Compound  Case  Theory  Remark  Energy of the transition state less that on the clean surface, both relative to the gas [eV]
decomposition of surface-bound MoO₂F₂ to surface-bound MoOF₂ and O on Mo(110) with 23.2 coadsorbed B atoms per nm²  surface cell area 1.12 nm²  RPBE//rev-vdW-DF2  the clean surface was searched harder than the layer  2.23